Crystal	Space group	Functional	Result
monoclinic Y2C2HCl	C2/m	r2SCAN+rVV10	crystal density 4.04 g/cm^3; energy relative to competing phases 6 meV per atom; DOS(EF) 0.19 per eV per atom
tetragonal AlThSm2C	P4/mmm	DFT (PBEsol)	fully quasi-harmonic average linear thermal expansivity at 300 K using the PBEsol functional 5.1 ×10⁻⁶ K⁻¹; proportion of the expansion from γ > 0 modes offset by γ < 0 modes at 300 K in PBEsol 17 %; absolute value of the mean linear thermal expansion coefficient at 300 K (PBEsol) 5.0 ×10⁻⁶ K⁻¹
LiCaPd2Sb2	P-3m1	DFT (r2SCAN)	magnetic moment per atom 0.00 μ_B/atom
rhombohedral AcYSe2	R3m	r2SCAN, from the optical spectrum	ħω_p (Drude) 2.35 eV